Calculated properties

[r2SCAN+rVV10] orthorhombic Tl2SnI4 in Cmmm, #65: average Bader volume per Tl atom = 33.4 Å³, average Bader volume per Sn atom = 25.9 Å³, average Bader volume per I atom = 50.4 Å³
[r2SCAN+U] monoclinic Ni2P5O16 in P2/c, #13: average Bader volume per Ni atom = 7.1 Å³, average Bader volume per P atom = 2.8 Å³, average Bader volume per O atom = 15.2 Å³
[r²SCAN] tetragonal Cu4Au4Al3 in I4/mmm, #139: average Bader volume per Cu atom = 12.7 Å³, average Bader volume per Au atom = 22.1 Å³, average Bader volume per Al atom = 6.4 Å³
[r2SCAN+rVV10] C9H20N2O4 in P21: average Bader volume per C atom = 7.6 Å³, average Bader volume per H atom = 5.5 Å³, average Bader volume per O atom = 17.0 Å³, average Bader volume per N atom = 12.6 Å³
[r²SCAN] orthorhombic NbFeNi in Imma, #74: average Bader volume per Nb atom = 14.6 Å³, average Bader volume per Fe atom = 12.2 Å³, average Bader volume per Ni atom = 12.7 Å³
[r2SCAN+rVV10] C20H20N2O8 in P-1: average Bader volume per C atom = 9.2 Å³, average Bader volume per H atom = 5.0 Å³, average Bader volume per O atom = 17.7 Å³, average Bader volume per N atom = 12.6 Å³
[r2SCAN+rVV10] rhombohedral LiGeF3 in R-3, #148: average Bader volume per Li atom = 2.8 Å³, average Bader volume per Ge atom = 21.4 Å³, average Bader volume per F atom = 14.1 Å³
[r²SCAN] orthorhombic La3Pd3Al8 in Immm, #71: average Bader volume per La atom = 22.4 Å³, average Bader volume per Pd atom = 26.1 Å³, average Bader volume per Al atom = 17.3 Å³
[r²SCAN] orthorhombic MgGaSb in Pnma, #62: average Bader volume per Mg atom = 7.5 Å³, average Bader volume per Ga atom = 23.8 Å³, average Bader volume per Sb atom = 42.2 Å³
[r2SCAN+U+rVV10] monoclinic CsLiCoI4 in P21/m, #11: average Bader volume per Cs atom = 41.5 Å³, average Bader volume per Li atom = 4.3 Å³, average Bader volume per Co atom = 15.1 Å³, average Bader volume per I atom = 51.5 Å³
[r²SCAN] tetragonal MgPt6Al in P4/mmm, #123: average Bader volume per Mg atom = 4.9 Å³, average Bader volume per Pt atom = 18.2 Å³, average Bader volume per Al atom = 5.1 Å³
[r²SCAN] AgAu5Zn4 in P4/mmm: average Bader volume per Ag atom = 16.2 Å³, average Bader volume per Au atom = 19.8 Å³, average Bader volume per Zn atom = 11.2 Å³